Ra2ZnTeO6 (No. 225), gallium substituting for zinc, on 1 of 4 sublattice sites; DFT (PBEsol); substitution energy E_sub -0.52 eV
BaAuO2 (P63/mmc), (11-20) surface, 10.5 Å film; r2SCAN meta-GGA; work function Φ 4.54 eV
Sr4Al2Ge2BiAs (Pm); r2SCAN meta-GGA; density of electronic states g(E) within roughly 0.4 eV on either side of the Fermi level 0.198 states/eV per atom
La2RuN3 (Immm), neutral La vacancy, 30-atom cell, from the pure elements; PET-OMAD-S (machine-learned potential); ΔE_f 5.97 eV